Calculated properties

| formula | space group | theory | cell volume per atom [Å^3/atom] |
|---|---|---|---|
| tetragonal CaSnO<sub>2</sub>S | P4/mmm | SevenNet-0 (machine-learned potential) | 16.7 |